Computed values

| Crystal | Symmetry | Theory | Result |
|---|---|---|---|
| FeTaTe₃ | P2₁/m | r2SCAN+D3(BJ) | mean bond length at the Te site for 3-fold coordination 2.727 angstrom |
| Pt3Se4Te2 | C2/m | r2SCAN+D3(BJ) | mean bond length at the Te site for 3-fold coordination 2.655 angstrom |
| BeInAlTe₃Se | P1 | PBEsol | mean bond length at the Te site for 3-fold coordination 2.625 angstrom |
| InSb₃STe₃Se₂ | Cm | r2SCAN+D3(BJ) | mean bond length at the Te site for 3-fold coordination 2.949 angstrom; mean bond length at the Se site for 3-fold coordination 2.822 angstrom |
| HfSnTe₃S | P1̄ | r2SCAN+D3(BJ) | mean bond length at the Te site for 3-fold coordination 2.915 angstrom |
| Rb₃Sc₃TeSe₅ | Cm | r²SCAN | mean bond length at the Te site for 3-fold coordination 2.945 angstrom; mean bond length at the Se site for 3-fold coordination 2.755 angstrom |
| HfZrPtTe₆ | Cm | r2SCAN+rVV10 | mean bond length at the Te site for 3-fold coordination 2.841 angstrom |
| Ga₂TeS | C2/m | HSE06+D3 | mean bond length at the Te site for 3-fold coordination 2.637 angstrom |
| Bi₂Sb₂S₂TeSe₃ | Cm | r2SCAN+D3(BJ) | mean bond length at the Te site for 3-fold coordination 2.991 angstrom; mean bond length at the Se site for 3-fold coordination 2.955 angstrom |
| Sn₂Ge₂STe₃ | Pm | r2SCAN+rVV10 | mean bond length at the Te site for 3-fold coordination 2.826 angstrom |
| ZrSn3Te8 | P2/m | rVV10 | mean bond length at the Te site for 3-fold coordination 3.070 angstrom |
| Te₅Se₃O₁₆ | Pm | r2SCAN+D3(BJ) | mean bond length at the Te site for 3-fold coordination 1.916 angstrom |
| Al₄Te₃SeAt₄ | P1 | r2SCAN+D3(BJ) | mean bond length at the Te site for 3-fold coordination 2.670 angstrom |